Computed values

* amorphous SiO2 film surface with an areal OH density of 4.1/nm², reaction Ru(tmm)(CO)3 → Ru(tmm)(CO)2* + CO (Ru(tmm)(CO)3 = tricarbonyl(trimethylenemethane)ruthenium) at a full inhibitor layer of (dimethylamino)dimethyl(octyl)silane (bound by SiMe2(nOct)(NMe2) + H* → SiC10H23* + C2H7N; 2.8 per nm²), 10 Pa gas pressure, 1.45 nm² cell: transition-state theory on optB88-vdW//r2SCAN+rVV10 (remark: not checked against measurements; from a constrained structure, not a true saddle; one patch of a glass that a learned potential made; the final products' energy is unknown; the slab has a lower form; with estimated vibrations) log10(r_net / s⁻¹) per site at 150 °C, competing reactions neglected -43.1, log10(r_net / s⁻¹) per site at 250 °C, competing reactions neglected -35.2, log10(r_net / s⁻¹) per site at 350 °C, competing reactions neglected -29.8
* clean Ru(0001), reaction Ru(tmm)(CO)3 → C7H5O3Ru* + H* (by C-H scission; Ru(tmm)(CO)3 = tricarbonyl(trimethylenemethane)ruthenium) at a full inhibitor layer of 1,3-diisopropylimidazol-2-ylidene (bound by IiPr → C9H15N2* + ½ H2; 1.9 per nm²), less one molecule per cell,, 10 Pa gas pressure, 1.57 nm² cell: transition-state theory on rev-vdW-DF2//r2SCAN+rVV10 (remark: not checked against measurements; other bonds change too; with estimated vibrations) log10(k/s⁻¹) from the adsorbed state at 250 °C 11.9
* amorphous Al2O3 with 7.2 F per nm², reaction F* + Hf(MeCp)2Me(OMe) → Me* + Hf(MeCp)2F(OMe) (Hf(MeCp)2Me(OMe) = methoxo(methyl)bis(methylcyclopentadienyl)hafnium), 2.22 nm² cell: rev-vdW-DF2//r2SCAN+rVV10 (remark: r2SCAN+rVV10 missed its lab check on barriers; a lower path may exist; an unconfirmed saddle; one patch of a glass that a learned potential made; the slab has a lower form) activation energy Ea referenced to the adsorbed state 1.49 eV, transition-state energy relative to the separated reactants -0.50 eV
* amorphous WO3 slab with a surface OH density of 4.1 per nm², modeling the native oxide on tungsten, reaction O-H* + MoO2Cl2 → O-MoO2Cl* + HCl at a full inhibitor layer of trimethoxy(propyl)silane (bound by Si(nPr)(OMe)3 + H* → SiC5H13O2* + CH4O; 2.0 per nm²), less one molecule per cell,, 10 Pa gas pressure, 1.46 nm² cell: transition-state theory on ωB97M-V//r2SCAN+rVV10 (remark: not checked against measurements; from a constrained structure, not a true saddle; one patch of a glass that a learned potential made; with estimated vibrations) activation energy for reaction out of the adsorbed state from the Arrhenius equation at 400 °C 0.52 eV, log10(k/s⁻¹) from the adsorbed state at 400 °C 9.4, common logarithm of the rate coefficient for the reverse process (per second) at 400 °C 10.8, log10 of the reactive sticking coefficient at 400 °C -4.0